Formula & Case & Method & Remark & Result \\
\hline
aminated (001) surface of monoclinic HfO$_2$ with bridging NH$_2$ and OH densities of 3.8 and 3.8 nm⁻², respectively & Mo(CO)6 adsorbed, surface cell area 1.06 nm², p = 10 Pa & transition-state theory on optB88-vdW//r2SCAN+rVV10 & not checked against measurements; the slab has a lower form & log10 of the equilibrium fractional coverage by the intact molecule, ignoring reactions (250 °C) -7.5 \\
bare TiN(100) surface & (1,3-cyclohexadiene)(p-cymene)ruthenium adsorbed on a full inhibitor layer of bis(dimethylamino)dimethylsilane (bound by SiMe2(NMe2)2 → SiC4H12N* + C2H6N*; 1.1 per nm²), simulation cell cross-section 1.78 nm² & r2SCAN+rVV10 & - & shortest distance from the molecule's H to the surface's Ti 2.97 Å; height of the precursor's Ru above the undisturbed layer's top heavy atom 2.9 Å; net Bader charge of the adsorbed molecule -0.03 e \\
bare W(110) surface & triisobutylaluminium adsorbed on a full inhibitor layer of (dimethylamino)trimethylsilane (bound by SiMe3(NMe2) → SiC5H14N* + ½ H2; 2.0 per nm²), simulation cell cross-section 1.48 nm² & transition-state theory on r2SCAN+rVV10 & not checked against measurements; with estimated vibrations & Arrhenius activation energy of molecular desorption (250 °C) 0.73 eV; log10 of the prefactor of molecular desorption in s⁻¹ (250 °C) 19.4; log10 of the rate constant of molecular desorption in s⁻¹ (150 °C) 10.7; log10 of the rate constant of molecular desorption in s⁻¹ (250 °C) 12.4 \\